According to DFT-HSE06, CrTiSi₂C₄ (P3m1) (remark: without LO-TO splitting) has a highest optical phonon frequency at Γ of 835 1/cm.
At the DFT-r2SCAN level, Li₂BeSiTe₄ (I-4) (under 6 GPa pressure) (remark: without LO-TO splitting) shows a highest optical phonon frequency at Γ of 510 1/cm.
At the DFT-PBEsol level, ordered Ba₀.₂₅Ca₀.₇₅Se (Cmmm) (remark: without LO-TO splitting) shows a highest optical phonon frequency at Γ of 227 1/cm.
At the MACE-MPA-0 (machine-learned potential) level, WPtCd (P4/nmm) (+3% (001) biaxial strain) (remark: without LO-TO splitting) shows a highest optical phonon frequency at Γ of 146 1/cm.
At the DFT-r2SCAN level, BaMg₂Sb₂O₈ (R-3) (remark: without LO-TO splitting) shows a highest optical phonon frequency at Γ of 793 1/cm.
According to MACE-MPA-0 (machine-learned potential), Lu2AsBi (R-3m) (remark: without LO-TO splitting) has a highest optical phonon frequency at Γ of 170 1/cm.
At the DFT-r2SCAN level, ordered LiGa₀.₅Al₀.₅Se₂ (I-42m) (remark: without LO-TO splitting) shows a highest optical phonon frequency at Γ of 401 1/cm.
According to r2SCAN+D3(BJ)-ATM, Ba₂InTaO₆ (barium indium tantalate) (Fm-3m) (remark: without LO-TO splitting) has a highest optical phonon frequency at Γ of 823 1/cm.